[r²SCAN+rVV10] Th3Tl5 (space group Cmcm, No. 63): average volume per atom = 28.0 Å^3/atom
[r²SCAN+rVV10] C3GeSi2 (space group Cmc2_1, No. 36): average volume per atom = 10.8 Å^3/atom